[RPBE + harmonic transition-state theory on rescaled rev-vdW-DF2 geometries and vibrations] inward F diffusion at Mo(111), F overlayer of areal density 9.7 nm⁻² (5 atoms per cell), most weakly held atom penetrating from its optimal site no more than 2.15 Å beneath the surface to its optimal site 2.15 to 4.3 Å beneath it, remainder left adsorbed (remark: not checked against measurements; metastable, as a structure with another adatom moved lies lower): common logarithm of the first-order rate constant (s⁻¹) at 200 °C = 9.0, common logarithm of the first-order rate constant (s⁻¹) at 300 °C = 9.7, common logarithm of the first-order rate constant (s⁻¹) at 400 °C = 10.2
[ωB97M-V//r²SCAN+rVV10] YF3(010) with one added YF3 unit, reaction Y* + 3 F* + Hhfac(g) → YF2(hfac)(g) + HF(g) at the added Y atom (originally bonded to 6 F), 1.66 nm² cell (remark: r2SCAN+rVV10 missed its lab check on which materials etch): overall ΔE per removed atom = 2.57 eV
[HSE06 on r²SCAN geometries] BP (F-43m), P on B's site at the B core of the 30° Shockley partial, Burgers vector 1/6⟨112⟩, line along ⟨110⟩, glide plane (111), core structure: glide set, with its core atoms paired along the line, one defect per 12.8 Å of line (remark: the same calculation in r2SCAN missed its lab check in Si): dislocation binding energy of the defect with charge 0, positive if attractive = 1.69 eV
[rev-vdW-DF2] SiH3Cl* → SiH3* + Cl* over Si-terminated tetragonal MoSi2(112) in the presence of 9.7 CO per nm², surface cell area 1.24 nm² (remark: this method missed its lab check on clean surfaces' barriers; the surface itself rearranges; the layer rearranges into a lower form than its reference; an adsorbed state may be short-lived; the layer has a lower arrangement that the search missed; counts from the reactant's rearranged layer; the top may be too high, as its layer is in a higher form than the reactant's; may include a further rebuilding of the surface; only an estimate, as no saddle converged): activation energy from the adsorbed reactant = 1.91 eV
[DD-PBE0 on HSE06 geometries] ordered Hf0.5Zr0.5O2 (Pc, no. 7), pair made of a H interstitial and a Ta atom occupying a Hf lattice site, polar orthorhombic phase, Hf and Zr in alternate (001) planes, charge -1, spin 1/2, about C1 symmetry, nucleus: H with 1 Ta at 1.82 Å, 1 Zr at 2.02 Å and 1 Hf at 2.44 Å, part of the defect, 1.82 Å from the atom with the most spin: A_iso(¹H) = -23.8 MHz, ¹H anisotropic hyperfine constant b (A∥ = a + 2b) = 7.60 MHz, atomic spin population (Voronoi partitioning) = 0.048 electrons
[HSE06-D3(BJ)//r²SCAN+rVV10] otherwise H-covered Si(001)-2×1, with its top layer of Ge, reaction Ga(C2H5)2* → GaH(C2H5)* + C2H4(g) (β-hydride elimination; the group's β H atom goes to the Ga atom that bore the alkyl) at the two atoms of one dimer (Ge-Ga(C2H5)2 and Ge-H), 2.36 nm² supercell (remark: its k-points omit Γ, so the gap may be too wide): energy of the slab's lowest unoccupied state relative to the vacuum level after reaction and removal of any gas-phase product = -2.95 eV
[r²SCAN ΔSCF] amorphous ternary oxide containing gallium and zinc in a mole ratio of 1 to 5, nearest metal to an H on metal at an O vacancy holding one H (charge -1; with two electrons trapped on metals) (remark: not checked against measurements; a learned potential made the glass; some sites may ionize in a larger cell; some sites aren't minima in HSE06; most sites are probably less stable than at charge +1): 1σ spread of the Zn 2p core-level binding-energy shift over 19 sites where that atom is Zn = 0.28 eV
[HISS] an N vacancy near the interface of pseudomorphic Al0.25Ga0.75N on GaN(0001), 6.2 Å into the GaN from interface 2, the N face, (000-1), of GaN against Al0.25Ga0.75N, total charge +1, reaction: the N vacancy + H2 → 2 H on its cations (remark: one path at one site in one model; not checked against measurements): barrier for the forward reaction = 0.18 eV, back-reaction barrier, Eb,rev = 2.16 eV, ΔE = E_final − E_initial = -1.98 eV
[HSE06 (relaxed in HSE06)] H_i in amorphous InGaZnO4 generated with a cooling rate of 270 K/ps, realization no. 3 of the 168-atom cell, electron chemical potential at the CBM, atomic reference ½H2 (remark: a learned potential made the glass; the activation energy is too high, to judge by measurements): sum of the lowest formation energy and the long-range migration barrier, charge +1 = 0.27 eV
[r2SCAN] hexagonal La2O3 (P-3m1, no. 164), pair made of a Zr atom occupying a La lattice site and a Hf atom occupying a La lattice site, charge 0, on the O site with 4 La at 2.37 to 2.45 Å, atom: Hf with 6 O at 2.08 to 2.17 Å, part of the defect: ground-state Bader charge of Hf = 2.58 e
[r²SCAN-D4/SMD//B3LYP-D4 with no outer waters] aqueous conversion of [La(SO4)2(H2O)7]⁻ (capped square antiprismatic, singlet, ligand bound by 2 sulfuryl O) to [La(SO4)2(H2O)6]⁻ (capped square antiprismatic, singlet, ligand bound by 3 sulfuryl O), balanced by liquid water; ligand, in any protonation state: sulfate (remark: not checked against measurements): ΔG° at 25 °C = -4.0 kJ mol⁻¹
[HSE06] amorphous HfO2/amorphous SiO2 heterostructure, O atom (bonded to 3 Hf at 2.06 to 2.22 Å; 2.2 Å from the defect's centre; 2.2 Å into the amorphous HfO2 from the interface) at an O vacancy with added H (charge +1; 1.2 Å into the amorphous HfO2 from the interface) in a stack (remark: one small model of the interface): ground-state O partial charge from intrinsic atomic orbitals = -0.79 e
[LAK on r²SCAN geometries] amorphous ternary oxide containing gallium and zinc in a mole ratio of 1 to 1, O atom (bonded to 1 Ga and 2 Zn at 1.80 to 1.97 Å), melt-quench model no. 8, without defects (remark: such values missed their lab check; a learned potential made the glass): C_Q(¹⁷O) = 4.51 MHz
[r²SCAN+rVV10 on rev-vdW-DF2 geometries] bare Ni(111), ordered monolayer of the carboxylic acid C7HF5O2 (R-COOH → RCOO* + ½ H2, R = pentafluorophenyl), 2.75 molecules per nm², 1 per cell (remark: this kind of calculation missed its lab check; such changes were mostly too negative): work-function modification Δϕ due to the coating = 0.22 eV
[HSE06] MgO (Fm-3m), Ga on Mg's site next to Ga on Mg's site, charge -1, spin 1/2, about C2h symmetry, nucleus: O with 5 Mg at 2.01 to 2.15 Å and 1 Ga at 2.23 Å, 2.23 Å from the atom with the most spin, mean of 4 alike (remark: this charge is never the stable one): ¹⁷O Fermi contact term = -53.4 MHz, ¹⁷O anisotropic hfi parameter (A∥ − a)/2 = -7.53 MHz, ¹⁷O quadrupole coupling constant = -0.45 MHz, ηQ = 0.30, atomic spin population (Voronoi partitioning) = 0.047 electrons, atomic s spin population ρs (PAW sphere) = 0.006 electrons
[r²SCAN ΔSCF on HSE06 geometries] amorphous SiO2/amorphous InGaZnO4 heterostructure, Ga atom (bonded to 4 O at 1.83 to 1.90 Å; 2.4 Å from the defect's centre; 6.0 Å into the amorphous InGaZnO4 from the other interface) at an O vacancy with added H (charge +3; 6.3 Å into the amorphous InGaZnO4 from the interface) in a stack (remark: atoms' shifts narrowly missed their lab check; one small model of the interface; includes a wider rearrangement of the stack; an unsure alignment; atoms move off their sites; the passivant doesn't stay bonded at the defect): Ga 2p binding energy shift relative to the average inside the defect-free amorphous InGaZnO4 = 0.62 eV
[r²SCAN+rVV10] monoclinic P21/c ZrO2 co-doped with Ba (3.12%) and Mo (3.12%) on the cation sublattice, 0 GPa, Zr30BaMoO64 quasirandom supercell, single configuration: effective coordination number of O = 3.3, mean bond length at O sites = 2.135 Å
[PBEsol ΔSCF on r²SCAN+rVV10 geometries] adsorbate-free Pt(111), C atom (bonded to H and 2 C, and to Pt of the surface) of intact adsorbed acetylacetone (enol), at a coverage of 0.94/nm² (remark: not checked against measurements): core-level C 1s binding-energy shift (relative to C bonded to H and 2 C in gaseous Hacac, after adding the adsorbate-free surface's work function) = -0.24 eV
[DD-r²SCAN] alpha-quartz SiO2, pair made of a N atom occupying an O lattice site and a Hf atom occupying a Si lattice site, most stable configuration of each charge state (remark: the supercell may bias an open shell's anisotropy; not checked against measurements): lowest eigenvalue of the elastic dipole tensor in charge state +1, with the Fermi level at the VBM (positive for lattice expansion) = -6.6 eV, elastic dipole tensor, middle principal component, q = +1, EF at VBM, positive if the defect expands the lattice = 2.2 eV, most positive principal value of the elastic dipole tensor for charge state +1, Fermi level pinned at the VBM (positive for an expansive defect) = 14.0 eV
[r²SCAN on HSE06 geometries] 4H-SiC, pair made of a Sc atom occupying a Si lattice site and a Be atom occupying a Si lattice site, 4H polytype, Si(h) and Si(k) sites, q = -2, S = 1/2, symmetry ~Cs: N↑ − N↓ summed over all Be atoms = 0.00 electrons, N↑ − N↓ summed over all C atoms = 0.86 electrons, N↑ − N↓ summed over all Sc atoms = 0.11 electrons, N↑ − N↓ summed over all Si atoms = 0.03 electrons
[HISS + transition-state theory with a kT/h prefactor] •O=Hf2 center near the interface of a-HfO2 with single-layer WS2, 1.2 Å into the amorphous HfO2 from interface 1, total charge 0, reaction: O-H + H′2 → O-H′ + HH′ (remark: one path at one site in one model; not checked against measurements): decadic logarithm of the forward rate constant in 1/s, corrected for zero-point energy, at 125 °C = -3.7, decadic logarithm of the forward rate constant in 1/s, corrected for zero-point energy, at 400 °C = 3.3, log10 of the reverse-reaction rate per second with zero-point vibrational energy correction, 125 °C = -3.7, log10 of the reverse-reaction rate per second with zero-point vibrational energy correction, 400 °C = 3.3
[PBEsol at r²SCAN's lattice] monoclinic ZrO2 (P21/c, no. 14), pair made of an Y atom occupying a Zr lattice site and a C atom occupying an O lattice site, charge +3, at a 3-fold site of O, C1 symmetry, local vibrational mode: the 3rd highest of 3 (remark: its lab check passed, but had no case like this): harmonic vibrational wavenumber = 830 1/cm
[PBEsol on HSE06 geometries] diamond (C), Ge–vacancy pair, charge +1, spin 1/2, about C2h symmetry, nucleus: Ge with 6 C at 2.02 to 2.04 Å, part of the defect, 2.02 Å from the atom with the most spin (remark: the sign means little, as η is near 1): ⁷³Ge quadrupolar coupling constant = 17.1 MHz
[r²SCAN+rVV10] a-Ta2O5 slab with a surface OH concentration of 4.7 per nm², reaction O-TiCl3* + H2O → O-TiCl2(OH)* + HCl (co-reactant's ligand exchange; following O-H* + TiCl4 → O-TiCl3* + HCl; the grafted Ti is bonded to two O and one OH of the surface), 1.27 nm² supercell (remark: this method missed its lab check on barriers; a higher saddle may lie on the way; one patch of a glass that a learned potential made; the barrier may be largely the molecule's release from another site): E(TS) − E(adsorbed reactants) = 1.02 eV, transition-state energy relative to the separated reactants = 0.06 eV, reverse barrier from an intermediate = 0.56 eV, effective barrier with desorption included (largest climb from any state to a later one along the reaction path) = 1.19 eV